We ran HSE06 hybrid DFT on carbon substituting for oxygen together with added fluorine near the amorphous HfO2/amorphous In2O3 interface (2.3 Å into the a-In2O3 from interface 1) (remark: one site in one model; shallow levels aren't counted; includes a wider rearrangement of the stack) and found that its stable defect charge from VBM to CBM of amorphous In2O3 is 5 e.